compound, symmetry, case, method, result
Al3NAs2, I-4m2, +3% biaxial strain in the (001) plane, DFT (PBEsol), E(ε) − E(0) 13.16 meV per atom; mean in-plane stress σ∥ (positive = tensile) 3.954 GPa
SnPb2CaTe4, #123, "+2.4% biaxial strain in the (001) plane, other dimensions held", DFT (PBEsol), E(ε) − E(0) 13.65 meV per atom; mean in-plane stress σ∥ (positive = tensile) 2.611 GPa
LiNbO3-type SnZnO3, -, "+2.25% uniaxial strain along [0001], other dimensions held", DFT (PBEsol), E(ε) − E(0) 4.355 meV per atom; uniaxial stress (tension positive) 5.449 GPa
rhombohedral BiBaO3, -, +0.8% uniaxial strain along [0001], r²SCAN+D3(BJ), E(ε) − E(0) 0.429 meV per atom; uniaxial stress (tension positive) 1.040 GPa